Simulation summary

| formula | space group | system | experimental value | theory | remark | result |
|---|---|---|---|---|---|---|
| Cd₂SSe | Cm | neutral Liᵢ, 32-atom cell, chemical potentials of the pure elements | - | vdW-DF3-opt2 | doubtful: it includes the strain energy of another functional's geometry | ΔEf -0.37 eV |
| Mn₃Ge (101̄1) | P6₃/mmc | 15.0 Å slab | bulk Mn3Ge (phase not stated): band gap 0 eV (a metal, no gap) | PBEsol | doubtful | calculated band gap Eg 0.00 eV |
| NiAs-type SnCu | P63/mmc | Pd substituting for Sn, 25% Pd | - | HSE06 | - | density of states within about 0.4 eV of the Fermi energy 0.365 states/eV per atom |
| VWIr₂ | Imma | - | - | r2SCAN | - | density of states within about 0.4 eV of the Fermi energy 0.615 states/eV per atom |